Computed values

Q: What does HSE06 on r2SCAN geometries give for an O atom (bonded to 2 In and 1 Ga; 2.48 Å from the defect) at interstitial H (charge -1; as H on metal; nearest metals In at 1.7 Å, Ga at 1.9 Å, Ga at 2.9 Å, In at 3.4 Å and In at 3.5 Å) in amorphous InGaZnO4 (remark: such values missed their lab check; a learned potential made the glass; usually not the lowest form at this charge)?
A: The C_Q(¹⁷O) is 5.90 MHz.